K2Li2SeTe (P4mm), Bi substituting for Te, 1 in 4 by DFT-LDA (remark: doubtful) → net spin moment of the cell 0.316 μB, largest spin moment on one atom 0.072 μB
Ti₂VO₅ (C2/c, monoclinic), neutral interstitial oxygen (Oᵢ), supercell of 32 atoms by r2SCAN meta-GGA (remark: doubtful) → net spin moment of the cell 8 μB
tetragonal lanthanum vanadate, potassium-on-vanadium substitution (K(V)), 1 of 6 replaced by r2SCAN meta-GGA → net spin moment of the cell 4 μB, largest spin moment on one atom 0.845 μB
B2 cobalt monosilicide, palladium-on-cobalt substitution (Pd(Co)), 1 of 16 replaced by r2SCAN meta-GGA (remark: doubtful) → net spin moment of the cell 12.86 μB